Calculations on InGa₂Al₃N₆ (space group #156) with HSE06 yield a V/N of 11 Å³ per atom.
With r²SCAN, we obtain for MgAsTe (space group #31) a formation energy of -0.4 eV/atom.
Calculations on RbKSe (space group P4/nmm) with PET-OMat-S (machine-learned potential) yield an arithmetic mean of the Voigt and Reuss shear moduli of 6.34 GPa, a polycrystalline Young's modulus (Hill) of 16.51 GPa, an elastic constant C11 of 24.78 GPa, an elastic constant C12 of 3.88 GPa, an elastic constant C13 of 10.72 GPa and an elastic constant C33 of 27.41 GPa.
Calculations on Li6SbAs (space group P-3m1) (2 + 2 superlattice) with r²SCAN yield a V/N of 18 Å³ per atom.
Calculations on BaAl2Cd2 (space group I4/mmm) with PBEsol (remark: without LO-TO splitting) yield an ω_max(Γ) of 203 cm^-1.
Calculations on AlB₂N₃ (space group #156) (external pressure of 5 GPa) with r²SCAN yield a softest optical mode frequency at q = 0 (negative if unstable) of 246.4 cm^-1, an average lattice thermal conductivity at room temperature of 129.3 W m⁻¹ K⁻¹, a lattice thermal conductivity κ_⊥ (normal to c) at room temperature of 144.8 W m⁻¹ K⁻¹, a c-axis phonon thermal conductivity κ_ph at room temperature of 98.36 W m⁻¹ K⁻¹ and an isotropic average of the lattice thermal conductivity tensor at room temperature in the absence of isotopic disorder of 139.2 W m⁻¹ K⁻¹.
With PBEsol0, we obtain for ZnGa₂ZrN₄ (space group #82) a V/N of 12 Å³ per atom.
With DSH, we obtain for zinc-blende GaN (space group F-43m) (at 6 GPa) a theoretical bandgap of 3.6 eV. Experiment gives GaN (β, F-43m) at ambient pressure a band gap of 3.23 eV (300 K, direct).